DFT results

At the r²SCAN level, orthorhombic Li₃SrCuN₂ in Imma, no. 74 shows a density of 3.46 g/cm³, an energy above competing phases of 17 meV/atom and a cohesive energy of 3.35 eV/atom.
According to r²SCAN, orthorhombic Na₃TaO₄ in Pmn2₁, no. 31 has a formation energy of -2.45 eV per atom.